Hg₃STe₂ (Imm2), (100) surface, 11.2 Å thick | HSE06 | calculated band gap: 1.10 eV
HfN₄Nb₂W (P6̄m2), (112̄0) surface, 4.5 Å thick | PBEsol | calculated band gap: 0.00 eV
Mg₂Tl (P6̄2m) | r2SCAN+D4 | calculated band gap: 0.00 eV
AgBr₂Cu₂I₂ (Cmm2) | HSE06 | calculated band gap: 0.00 eV
ScTi2N2 (Immm), (010) surface, 8.2 Å film | PBEsol | calculated band gap: 0.00 eV
Ni₂SnZr (Fm3̄m), (110) surface, 4.4 Å thick | LDA | calculated band gap: 0.00 eV; vs lab value: bulk Ni2SnZr (Heusler, Fm-3m): band gap 0 eV (a metal, no gap)
Mo2VSe5Te (Cm), sheet, 1 layer | HSE12s | calculated band gap: 0.48 eV
In₂Mg₇ (P3̄1m) | PBEsol | calculated band gap: 0.00 eV